Simulation summary

## monoclinic NaFeGe2O6 in No. 15, (001)-oriented surface, film thickness 10.5 Å
PET-OMat-S (machine-learned potential) results
remark: not the ground state
surface energy per unit area: 1.00 J/m^2